{"compound": "B33 NiHf", "system": "geometry optimized at the r²SCAN level, axis convention a < c < b", "method": "hybrid DFT (HSE06)", "mean Fermi velocity [×10⁵ m/s]": 5.18}
{"compound": "CuZr2", "space_group": "C2/m, monoclinic", "system": "structure optimized with r2SCAN, axes chosen so that a > c > b", "method": "DFT (r2SCAN)", "mean Fermi velocity [×10⁵ m/s]": 2.89}
{"compound": "ZrAl3-type Pd3Tl", "space_group": "I4/mmm", "system": "r2SCAN structure", "method": "DFT-PBEsol", "mean Fermi velocity [×10⁵ m/s]": 4.54}
{"compound": "Bi2Pd5", "space_group": "C2/m, monoclinic", "system": "structure optimized with r2SCAN, axes chosen so that a > c > b", "method": "DFT (r2SCAN)", "mean Fermi velocity [×10⁵ m/s]": 5.57}
{"compound": "1T'-molybdenum ditelluride", "system": "r2SCAN-optimized geometry with lattice parameters b < a < c", "method": "LAK", "remark": "without dispersion, so weakly bound layers or chains may lie too far apart; its Fermi surface is small, so slight doping could change this greatly", "mean Fermi velocity [×10⁵ m/s]": 2.77}
{"compound": "B32 InLi", "system": "geometry optimized at the r²SCAN level", "method": "r2SCAN+SOC", "remark": "the lattice has imaginary phonons at 295 K in one or more functionals", "mean Fermi velocity [×10⁵ m/s]": 7.26}
{"compound": "Hg7K2", "space_group": "P-3m1, trigonal", "system": "geometry optimized at the r²SCAN level", "method": "DFT (r2SCAN)", "mean Fermi velocity [×10⁵ m/s]": 7.77}
{"compound": "Zn2SrGe2", "space_group": "I4/mmm, tetragonal", "system": "geometry optimized at the r²SCAN level", "method": "r2SCAN+SOC", "mean Fermi velocity [×10⁵ m/s]": 8.16}
{"compound": "LuRh4B4", "space_group": "P42/nmc", "system": "r2SCAN structure", "method": "DFT (r2SCAN)", "mean Fermi velocity [×10⁵ m/s]": 4.01}
{"compound": "BiY2O2", "space_group": "I4/mmm, tetragonal", "system": "geometry optimized at the r²SCAN level", "method": "hybrid DFT (HSE06)", "mean Fermi velocity [×10⁵ m/s]": 13.6}
{"compound": "Ni2TaTe3", "space_group": "P2_1/m, monoclinic", "system": "r2SCAN-optimized geometry with lattice parameters b < a < c", "method": "DFT (r2SCAN)", "remark": "without dispersion, so weakly bound layers or chains may lie too far apart", "mean Fermi velocity [×10⁵ m/s]": 3.25}
{"compound": "Ni3Zr2Si4", "space_group": "Cmce, orthorhombic", "system": "geometry optimized at the r²SCAN level, axis convention a < c < b", "method": "LAK", "mean Fermi velocity [×10⁵ m/s]": 4.06}
{"compound": "CoHf2", "space_group": "Fd-3m, cubic", "system": "geometry optimized at the r²SCAN level", "method": "DFT-PBEsol", "mean Fermi velocity [×10⁵ m/s]": 1.85}
{"compound": "AuCu3-type Pd3Sc", "system": "geometry optimized at the r²SCAN level", "method": "LAK", "mean Fermi velocity [×10⁵ m/s]": 6.60}
{"compound": "Ba3CrN3", "space_group": "P63/m", "system": "r2SCAN structure", "method": "hybrid DFT (HSE06)", "remark": "the structure isn't fully relaxed", "mean Fermi velocity [×10⁵ m/s]": 4.03}
{"compound": "Cd3Sc", "space_group": "P6_3/mmc, hexagonal", "system": "geometry optimized at the r²SCAN level", "method": "DFT (r2SCAN)", "mean Fermi velocity [×10⁵ m/s]": 5.88}
{"compound": "Ru2B3", "space_group": "P6_3/mmc, hexagonal", "system": "geometry optimized at the r²SCAN level", "method": "r2SCAN+SOC", "mean Fermi velocity [×10⁵ m/s]": 7.20}
{"compound": "B2 rhodium aluminide", "system": "geometry optimized at the r²SCAN level", "method": "LAK", "mean Fermi velocity [×10⁵ m/s]": 8.73}
{"compound": "PbLi3", "space_group": "Fm-3m, cubic", "system": "geometry optimized at the r²SCAN level", "method": "DFT (r2SCAN)", "mean Fermi velocity [×10⁵ m/s]": 8.95}
{"compound": "Ni12Lu2P7", "space_group": "P-6, hexagonal", "system": "geometry optimized at the r²SCAN level", "method": "r2SCAN+SOC", "mean Fermi velocity [×10⁵ m/s]": 2.08}
{"compound": "Pt2Te3", "space_group": "R-3m, rhombohedral", "system": "geometry optimized at the r²SCAN level", "method": "hybrid DFT (HSE06)", "remark": "without dispersion, so weakly bound layers or chains may lie too far apart", "mean Fermi velocity [×10⁵ m/s]": 6.97}
{"compound": "HfSn", "space_group": "P213", "system": "r2SCAN structure", "method": "hybrid DFT (HSE06)", "remark": "the lattice has imaginary phonons at 295 K in one or more functionals", "mean Fermi velocity [×10⁵ m/s]": 4.01}
{"compound": "CrB-type AlZr", "system": "geometry optimized at the r²SCAN level, axis convention a < c < b", "method": "DFT (r2SCAN)", "mean Fermi velocity [×10⁵ m/s]": 5.34}
{"compound": "alpha-ThSi2-type strontium disilicide", "system": "geometry optimized at the r²SCAN level", "method": "r2SCAN+SOC", "mean Fermi velocity [×10⁵ m/s]": 6.58}
{"compound": "ReTaSi", "space_group": "P-62m, hexagonal", "system": "geometry optimized at the r²SCAN level", "method": "r2SCAN+SOC", "mean Fermi velocity [×10⁵ m/s]": 2.74}
{"compound": "B20 rhodium silicide", "system": "geometry optimized at the r²SCAN level", "method": "LAK", "mean Fermi velocity [×10⁵ m/s]": 3.35}
{"compound": "NiYB4", "space_group": "I4/mmm, tetragonal", "system": "geometry optimized at the r²SCAN level", "method": "DFT (r2SCAN)", "mean Fermi velocity [×10⁵ m/s]": 3.51}
{"compound": "B27-titanium monoboride", "system": "structure optimized with r2SCAN, axes chosen so that a > c > b", "method": "DFT-PBEsol", "mean Fermi velocity [×10⁵ m/s]": 3.96}
{"compound": "Ga5Zr3", "space_group": "Cmcm, orthorhombic", "system": "r2SCAN-optimized geometry with lattice parameters b < a < c", "method": "LAK", "mean Fermi velocity [×10⁵ m/s]": 4.85}
{"compound": "L10 TiGa", "space_group": "P4/mmm", "system": "r2SCAN structure", "method": "DFT (r2SCAN)", "mean Fermi velocity [×10⁵ m/s]": 5.13}
{"compound": "Co6MgGe6", "space_group": "P6/mmm, hexagonal", "system": "geometry optimized at the r²SCAN level", "method": "DFT-PBEsol", "mean Fermi velocity [×10⁵ m/s]": 4.69}
{"compound": "Heusler InAu2Sc", "system": "geometry optimized at the r²SCAN level", "method": "hybrid DFT (HSE06)", "mean Fermi velocity [×10⁵ m/s]": 9.62}